DFT results

Within PBEsol+DMFT, Cs$_{2}$Pd$_{2}$CoS$_{4}$ in Fmmm is found to have a largest lasting moment of a d shell in the paramagnet of 1.142 μB and a largest instantaneous moment of a d shell of 1.556 μB.

Ge substituting for Ni in MgNi2O4 in Cmcm (1 in 12) was studied in PBEsol+DMFT, where its largest lasting moment of a d shell in the paramagnet equals 1.653 μB and its largest instantaneous moment of a d shell equals 1.773 μB.

NiWP$_{2}$(10$\bar{1}$0) in P6$_{3}$/mmc (8.6 Å thick) was studied in PBEsol+DMFT, where its largest lasting moment of a d shell in the paramagnet equals 0.050 μB, its largest instantaneous moment of a d shell equals 1.006 μB and its mass enhancement of the quasiparticles equals 1.070.

A neutral iron vacancy defect in Zr$_{2}$FeAl$_{3}$ in R$\bar{3}$m (calculated in a cell of 24 atoms) was studied in PBEsol+DMFT, where its largest lasting moment of a d shell in the paramagnet equals 1.203 μB and its largest instantaneous moment of a d shell equals 2.089 μB.

Within PBEsol+DMFT, Pd substituting for Ni (site 2 of 4) in IrCo5Ni4 in P3m1 (8.33% Pd) is found to have a largest lasting moment of a d shell in the paramagnet of 0.851 μB and a largest instantaneous moment of a d shell of 1.644 μB.

Within PBEsol+DMFT, a neutral carbon vacancy defect in TlCrC$_{2}$O$_{6}$ in R$\bar{3}$ (calculated in a cell of 30 atoms) is found to have a largest lasting moment of a d shell in the paramagnet of 1.996 μB and a largest instantaneous moment of a d shell of 2.378 μB.

Within PBEsol+DMFT, Co$_{2}$PtNi$_{2}$ in I4/mmm is found to have a largest lasting moment of a d shell in the paramagnet of 1.187 μB, a largest instantaneous moment of a d shell of 1.750 μB and a mass enhancement of the quasiparticles of 2.868.

ScFeAl$_{2}$ in P4/mmm was studied in PBEsol+DMFT, where its largest lasting moment of a d shell in the paramagnet equals 0.975 μB, its largest instantaneous moment of a d shell equals 1.905 μB and its mass enhancement of the quasiparticles equals 1.613.

Iron substituting for manganese in Na$_{2}$MnTiS$_{4}$ in P2/m (site fraction 1/4) was studied in PBEsol+DMFT, where its largest lasting moment of a d shell in the paramagnet equals 4.386 μB and its largest instantaneous moment of a d shell equals 4.443 μB.

γ′-trinickel aluminide was studied in PBEsol+DMFT, where its largest lasting moment of a d shell in the paramagnet equals 0.154 μB, its largest instantaneous moment of a d shell equals 0.999 μB and its mass enhancement of the quasiparticles equals 1.656.

Rb2PdH6 in Fm-3m was studied in PBEsol+DMFT, where its largest lasting moment of a d shell in the paramagnet equals 0.000 μB and its largest instantaneous moment of a d shell equals 0.836 μB.

Within PBEsol+DMFT, MnFe$_{2}$ZnN in P4/mmm is found to have a largest lasting moment of a d shell in the paramagnet of 1.849 μB and a largest instantaneous moment of a d shell of 2.572 μB.

Within PBEsol+DMFT, Ni$_{2}$PtI$_{9}$ in P3 is found to have a largest lasting moment of a d shell in the paramagnet of 0.426 μB, a largest instantaneous moment of a d shell of 1.025 μB and a mass enhancement of the quasiparticles of 1.410.

Within PBEsol+DMFT, CoNiCuAl(110) in F$\bar{4}$3m (7.9 Å thick) is found to have a largest lasting moment of a d shell in the paramagnet of 0.884 μB, a largest instantaneous moment of a d shell of 1.527 μB and a mass enhancement of the quasiparticles of 2.313.

Within PBEsol+DMFT, Ti2FeRuAl4 in P-4m2 is found to have a largest lasting moment of a d shell in the paramagnet of 0.106 μB and a largest instantaneous moment of a d shell of 1.744 μB.

Titanium substituting for arsenic (3-fold site) in arsenic selenide in C2/m (site fraction 1/12) was studied in PBEsol+DMFT, where its largest lasting moment of a d shell in the paramagnet equals 0.912 μB and its largest instantaneous moment of a d shell equals 1.606 μB.

Within PBEsol+DMFT, Ag$_{2}$V$_{3}$S$_{6}$Te(10$\bar{1}$0) in P$\bar{6}$2m (9.4 Å thick) is found to have a largest lasting moment of a d shell in the paramagnet of 0.532 μB, a largest instantaneous moment of a d shell of 1.839 μB and a mass enhancement of the quasiparticles of 1.493.

CrMn$_{2}$Al in P4/mmm was studied in PBEsol+DMFT, where its largest lasting moment of a d shell in the paramagnet equals 2.923 μB and its largest instantaneous moment of a d shell equals 3.298 μB.

Within PBEsol+DMFT, Ga substituting for Mn (6-fold site) in Mn2HfSnO6 in R3 (1 in 8) is found to have a largest lasting moment of a d shell in the paramagnet of 4.844 μB and a largest instantaneous moment of a d shell of 4.860 μB.

MgMnBi$_{2}$S$_{4}$Cl$_{2}$(010) in C2/m (7.7 Å thick) was studied in PBEsol+DMFT (remark: not the ground state), where its largest lasting moment of a d shell in the paramagnet equals 4.819 μB and its largest instantaneous moment of a d shell equals 4.838 μB.

Within PBEsol+DMFT, CaFe$_{2}$Ni$_{3}$ in P6/mmm is found to have a largest lasting moment of a d shell in the paramagnet of 2.396 μB and a largest instantaneous moment of a d shell of 2.623 μB.

Fe$_{15}$Si in Pm$\bar{3}$m was studied in PBEsol+DMFT, where its largest lasting moment of a d shell in the paramagnet equals 2.136 μB and its largest instantaneous moment of a d shell equals 2.505 μB.

FeNi$_{4}$Al(100) in C2/m (3.8 Å thick) was studied in PBEsol+DMFT, where its largest lasting moment of a d shell in the paramagnet equals 2.333 μB and its largest instantaneous moment of a d shell equals 2.608 μB.

Within PBEsol+DMFT, the neutral boron interstitial in CrSn$_{4}$Se$_{8}$ in R$\bar{3}$m (calculated in a cell of 26 atoms) is found to have a largest lasting moment of a d shell in the paramagnet of 3.566 μB and a largest instantaneous moment of a d shell of 3.757 μB.